DFT results

KLiNb₂O₆ (R3) by MS2 (remark: doubtful: the cell and its end members may not have kept one structure) -> mixing energy relative to LiNbO₃ and KNbO₃ in the R3c structure 54.98 meV/atom